* tetragonal YCu4Al8 [I4/mmm], uniaxial [110] strain of -3%: PET-OMAD-S (machine-learned potential) mean atomic volume 14.7 Å³/atom
* hexagonal TaWMoAs3 [P-6m2]: DFT-PBEsol mean atomic volume 16.2 Å³/atom
* hexagonal AgBPb [P63/mmc]: rSCAN DOS near EF (about ±0.2 eV) 0.188 states/eV per atom
* cubic Li2CuAs [Fm-3m]: DFT (LDA) calculated band gap Eg 0.00 eV